DFT results

DFT-r2SCAN gives the (211) face of hafnium germanide Hf$_{3}$Ge$_{2}$ [P4/mbm] an adsorption energy of whole H2O in r2SCAN of -1.39 eV.

DFT-r2SCAN gives the (112) surface of PdBe3 [I4/mmm] an adsorption energy of whole H2O in r2SCAN of -0.67 eV.

DFT-r2SCAN gives the (10$\bar{1}$10) face of Ti$_{5}$CN$_{4}$ [R$\bar{3}$m] an adsorption energy of whole H2O in r2SCAN of -0.61 eV.

DFT-r2SCAN predicts that the (001) face of vanadium antimonide V$_{2}$Sb [P4/nmm] has an adsorption energy of whole H2O in r2SCAN of -0.11 eV.

DFT-r2SCAN gives the (10$\bar{1}$2) face of hafnium tantalum carbide Hf$_{2}$TaC$_{3}$ [P$\bar{3}$m1] an adsorption energy of whole H2O in r2SCAN of -0.75 eV.

DFT-r2SCAN predicts that the (010) face of intermetallic La$_{2}$Ir$_{3}$Al$_{5}$ [Ibam] has an adsorption energy of whole H2O in r2SCAN of -0.74 eV.

DFT-r2SCAN predicts that the (110) face of B2 OsTi [Pm$\bar{3}$m] has an adsorption energy of whole H2O in r2SCAN of -0.80 eV.

DFT-r2SCAN predicts that the (010) surface of NiGeSb [Pbca] has an adsorption energy of whole H2O in r2SCAN of -0.21 eV.

DFT-r2SCAN gives the (112) face of titanium palladium silicide TiPd$_{5}$Si [P4/mmm] an adsorption energy of whole H2O in r2SCAN of -0.94 eV.

DFT-r2SCAN gives the (112) surface of RuBe3 [I4/mmm] an adsorption energy of whole H2O in r2SCAN of -0.54 eV.

DFT-r2SCAN gives the (110) face of cubic aluminum antimonide an adsorption energy of whole H2O in r2SCAN of -1.13 eV.

DFT-r2SCAN predicts that the (0001) surface of Nd2Hg7 [P-3m1] has an adsorption energy of whole H2O in r2SCAN of -0.39 eV.